DFT results

Task: estimate the AM05+U result for KLaV$_2$O$_6$ (space group P4/mmm).
Answer: net magnetic moment μ 0.20 μB/atom

Q: What does DFT (LDA) give for Ni$_3$Ag$_2$CuSn$_2$ (space group Pmm2) ((001)-plane biaxial strain: +3%)?
A: The V/N is 14.3 A^3/atom.

Q: What does MACE-MPA-0 (machine-learned potential) give for Sn$_2$CGe (space group R3m) ((0001)-plane biaxial strain: +0.75%)?
A: The V/N is 22.4 A^3/atom.

Q: What does DFT-PBEsol give for TiNbN2 (space group P-6m2)?
A: The E$_f$ is -1.61 eV atom⁻¹.

Task: estimate the PET-OMat-S (machine-learned potential) result for ZrTiV$_2$Si$_4$ (space group Pmm2).
Answer: E$_f$ -0.42 eV atom⁻¹

Q: What does DFT-PBEsol give for LaAs (space group P6$_3$/mmc) (NiAs-type starting geometry) (remark: doubtful)?
A: The electronic DOS in a window of about ±0.2 eV centered on the Fermi energy is 0.144 states/eV per atom.

Task: estimate the PBE+rVV10L result for InNbS$_2$Se$_2$ (space group Pm) (uniaxial strain ε = +0.75% along [001]).
Answer: electronic DOS in a window of about ±0.2 eV centered on the Fermi energy 0.255 states/eV per atom

Q: What does DFT-PBEsol give for IrCo$_3$Si$_4$ (space group Pm)?
A: The V/N is 12.0 A^3/atom.